Calculations on the (010) surface of CdPbAsP (Cc) (12.9 Å film) with r2SCAN+rVV10 yield an electron affinity χ of 4.74 eV. Calculations on a neutral Mo-on-Ta antisite (next to 1 Mo, 2 Ta and 5 W) in Ta2W4Mo (Cm, monoclinic) (28-atom supercell, referenced to the pure elements) with MACE-MPA-0 (machine-learned potential) yield an E_f of 0.07 eV.